Simulation summary

Task: estimate the DFT-r2SCAN result for Nb2 Re1 Ti1 in F-43m.
Answer: calculated bandgap 0.00 eV

Q: What does DFT-r2SCAN give for Al2 C3 Pa1 Y1 in Pmn21?
A: The calculated bandgap is 0.00 eV.

Task: estimate the evGW0 result for Ca2PBr in R-3m.
Answer: calculated bandgap 3.23 eV

Task: estimate the DFT-HSE06 result for gallium germanium telluride in P-3m1.
Answer: calculated bandgap 1.26 eV